Computed values

formula; space group; case; functional; remark; result
h-BN; No. 194; under biaxial strain of +2% in the (0001) plane, other dimensions fixed; LDA; doubtful; mh* (harmonic average over directions) 0.920 m_e
tetragonal BiOCl; -; -; r2SCAN+rVV10; -; mh* (harmonic average over directions) 1.046 m_e
orthorhombic Mg2ZnHgSTe3; No. 25; +0.5% isotropic strain within the (001) plane; r2SCAN; -; "mh* (harmonic average over directions) 0.554 m_e; strain energy 0.224 meV/atom; half-trace of the in-plane stress tensor (compression negative) 0.240 GPa"
beta-Ge3N4; -; ε_[1-100] = +1.2%, uniaxial; PBEsol; doubtful; mh* (harmonic average over directions) 4.956 m_e
BiSbSe3; Cc; -; revPBE; -; mh* (harmonic average over directions) 0.691 m_e
rhombohedral SrCaO2; No. 166; ε_[0001] = -1.2%, uniaxial; LDA; doubtful: the differences between the cells may be largely numerical noise or rounding; mh* (harmonic average over directions) 0.809 m_e
rhombohedral Pb2ZrTiO6; No. 160; -1% isotropic strain within the (0001) plane; LDA; -; mh* (harmonic average over directions) 0.610 m_e
rhombohedral Zn5Se2Te3; No. 160; -; PBEsol; -; mh* (harmonic average over directions) 0.167 m_e
monoclinic YNbO4; No. 13; -; PBEsol; -; "mh* (harmonic average over directions) 1.726 m_e; G_VRH 69.51 GPa; aggregate Young's modulus Y (VRH) 182.3 GPa; ν_VRH 0.311; speed of sound (longitudinal, polycrystalline) 6.694 km s⁻¹"
WMo3SSe7; -; freestanding sheet, in-plane εxx = εyy = -2%; GFN1-xTB (tight binding); -; "mh* (harmonic average over directions) 1.099 m_e; strain energy 8.459 meV/atom; avg. in-plane σ2D (tension > 0) -2.200 N/m"
orthorhombic Na2In2O3Se; No. 44; -; PBE+D3(BJ); doubtful: the gap is so narrow that the bands may be inverted; mh* (harmonic average over directions) 2.804 m_e
inverse spinel MgGa2O4; Imma; +2.25% uniaxial strain along [001], other dimensions held; PBEsol; doubtful: the differences between the cells may be largely numerical noise or rounding; mh* (harmonic average over directions) 1.397 m_e
InGa5N6; Cm; +1% uniaxial strain along [001]; GLLB-SC; -; mh* (harmonic average over directions) 0.537 m_e
ilmenite-type MgGeO3; No. 148; -; GLLB-SC; -; mh* (harmonic average over directions) 2.254 m_e
orthorhombic Ba2TiPbO6; No. 38; -4.5% strain along [100], no Poisson relaxation; r2SCAN+rVV10; -; "mh* (harmonic average over directions) 0.581 m_e; strain energy 26.58 meV/atom; σ (uniaxial, tension positive) -13.83 GPa"
monoclinic SiGe; No. 15; 2 GPa; PBEsol; -; mh* (harmonic average over directions) 0.155 m_e
rhombohedral Cd2AlIn3O8; No. 166; +2.4% isotropic strain within the (0001) plane; LDA; doubtful; mh* (harmonic average over directions) 1.710 m_e
NaBiZr2O6; P4/mmm; on the lattice of NaBiTi2O6; PBEsol; doubtful; mh* (harmonic average over directions) 0.649 m_e
rhombohedral Na3SbSeS3; No. 160; under biaxial strain of -2.25% in the (0001) plane, other dimensions fixed; r2SCAN; -; "mh* (harmonic average over directions) 0.892 m_e; strain energy 4.398 meV/atom; half-trace of the in-plane stress tensor (compression negative) -1.383 GPa"
tetragonal InYAl2N4; No. 111; under biaxial strain of +1.5% in the (110) plane, other dimensions fixed; PBE; -; "mh* (harmonic average over directions) 1.455 m_e; strain energy 5.956 meV/atom; half-trace of the in-plane stress tensor (compression negative) 4.988 GPa"
hexagonal SrReH9; No. 194; -; LDA; -; mh* (harmonic average over directions) 0.512 m_e
orthorhombic GeTi2O6; No. 21; -; PBEsol; doubtful; mh* (harmonic average over directions) 2.199 m_e
KCNTe; Pbcm; -; vdW-DF; -; "mh* (harmonic average over directions) 1.797 m_e; G_VRH 5.57 GPa; aggregate Young's modulus Y (VRH) 14.71 GPa; ν_VRH 0.321; speed of sound (longitudinal, polycrystalline) 2.724 km s⁻¹"
WMoS4; -; freestanding sheet, uniaxially strained in-plane by +1%, normal to a shortest lattice vector; GFN1-xTB (tight binding); -; "mh* (harmonic average over directions) 1.124 m_e; strain energy 0.872 meV/atom; σ2D (uniaxial, tensile positive) 0.909 N/m"